Computed values

Task: estimate the r²SCAN result for hexagonal CaNi$_5$ [P6/mmm].
Answer: mass per unit volume 6.90 g/cc, E$_{hull}$ (compound itself excluded from the hull) 1 meV atom⁻¹, cohesive energy per atom 4.30 eV atom⁻¹ and N(E$_F$) 0.87 per eV per atom
When it is measured, the density is 6.61 g/cm³ (CaCu5 type, calculated from lattice parameters).

Task: estimate the r²SCAN+rVV10 result for Sc4Bi3 [I-43d].
Answer: mass per unit volume 7.66 g/cc, E$_{hull}$ (compound itself excluded from the hull) 14 meV atom⁻¹, cohesive energy per atom 4.26 eV atom⁻¹ and N(E$_F$) 0.34 per eV per atom